Calculated properties

compound, space group, system, method, result
SeO3, P-421c, -, TPSSh, calculated smallest direct gap 3.806 eV; median optical transition energy 9.054 eV
HfAl2F8, C2/m, +2% biaxial strain in the (010) plane, GW (G0W0@HSE06), calculated Eg 6.67 eV
Ag2LiSbTe4, I-42m, -, rMS-RPBEl, ΔHf -0.22 eV atom⁻¹
Li2Al2SiS6, Cc, on the lattice of Li2Ga2SiS6, r²SCANh, calculated Eg 4.09 eV